DFT results

DFT (r2SCAN) predicts that a (001) slab of Ca2Pt2Ga [C2/c] (terminated by half a plane of Ga, with Ca beneath) has an outward shift δz of outer Ga atoms with respect to mid-slab of -0.18 Å.
r2SCAN with HSE06 band edges gives H_i in Ca3Si8P14 [P2_1/c] (in the growth that favours it most) an energy of defect formation with the Fermi level at the gap centre of 1.04 eV.
r2SCAN+rVV10 with HSE06 band edges gives Re_W in ordered W0.875Mo0.125Se2 [P-6m2] (site 3k at 0.83 0.17 0.5, in the growth that favours it most) an energy of defect formation with the Fermi level at the gap centre of 0.77 eV.
r2SCAN+rVV10 gives the Br–Zn antisite pair in zinc(II) bromide [I4_1/acd] (charge: 0) (remark: ends as another defect, in which an exchanged atom lies far from the site that it was given) a defect formation energy E_form of a closely spaced antisite pair of 4.83 eV.
hybrid DFT (HSE06) predicts that a (110) slab of zinc blende beryllium monosulfide (BeS-terminated, with BeS beneath, from the bulk band edges) has an ionization potential (IP) of 7.1 eV.
r2SCAN with HSE06 band edges gives SrS3 [P-421m] (remark: only lower bounds) a p-type pinning energy E_pin(p) − E_VBM of -0.25 eV and an n-type Fermi-level limit below the conduction band edge of 1.08 eV.
hybrid DFT (HSE06) predicts that Ge on Si's site next to N on O's site in α-quartz SiO2 [P3221] has a spin magnetic moment in the 0 charge state of 1 Bohr magnetons.
r2SCAN with HSE06 band edges predicts that V_O in Zr3SiO8 [I-42m] (site 8i at 0.2 0.2 0.42) has a number of unpaired electrons in the +2 charge state of 0.00, a number of unpaired electrons in the 0 charge state of 0.00, a number of unpaired electrons in the -1 charge state of 1 and a number of unpaired electrons in the -2 charge state of 0.00.
DFT (r2SCAN) predicts that a neutral Mo vacancy in α-MoSi2 [I4/mmm] (Mo-rich) has a formation enthalpy of 3.9 eV.
r2SCAN with HSE06 band edges predicts that Na_i in Na8Ga2O7 [P2_1/c] (in the growth that favours it most) has an energy of defect formation with the Fermi level at the gap centre of -0.28 eV.
DFT (r2SCAN) predicts that barium hexafluorostannate [R-3] has a ΔE_hull of 0.0 meV atom⁻¹, a cohesive energy E_c of 4.69 eV/atom, a density of 5.25 g cm⁻³ and a ΔE_f with SOC of -3.367 eV/atom.
DFT (r2SCAN) gives the Al_Ga–Zn_Ga center in wurtzite gallium mononitride a minimum energy found with respect to the nearest pair for charge -1 and defect–defect distance 4.5 Å of 0.02 eV.